Computed values

Task: estimate the SevenNet-l3i5+D3(BJ) (machine-learned potential) result for GaIn₃SSe₃ (P3m1, trigonal) (remark: without LO-TO splitting).
Answer: highest-frequency Γ mode without LO–TO splitting 272 cm⁻¹

Task: estimate the HSE03 result for YInGaN3 (C2/m).
Answer: calculated smallest valence-to-conduction band gap at the same k-point 1.783 eV

Task: estimate the DFT (PBE) result for Co₂NiSi₆ (I4/mmm, tetragonal) (+1% (001) biaxial strain).
Answer: calculated band-gap energy 0.00 eV

Task: estimate the DFT-LDA result for LiInS2 (P3m1).
Answer: B_0 42 GPa

Q: What does r2SCAN meta-GGA give for an isolated sheet of ordered Cd₀.₅Zn₀.₅Cl₂?
A: The CBM depth below vacuum is 3.64 eV.

Q: What does vdW-DF-cx give for Al₂Ga₂InP₅ (Imm2, orthorhombic) (-3.6% (010) biaxial strain)?
A: The hole conductivity effective mass (directional harmonic mean) is 0.268 m_0, the strain energy is 28.80 meV atom⁻¹ and the average in-plane stress (σ_xx + σ_yy)/2 (tensile > 0) is -5.969 GPa.

Q: What does vdW-DF-cx give for GeSc₂SeTe₃ (Imm2, orthorhombic)?
A: The calculated band-gap energy is 0.16 eV.

Task: estimate the MACE-MPA-0 (machine-learned potential) result for ordered Mg₀.₇₅Zn₀.₂₅O (C2/m, monoclinic) (ordered, space group C2/m, 42% unlike pairs).
Answer: mean atomic volume 9.8 Å3/atom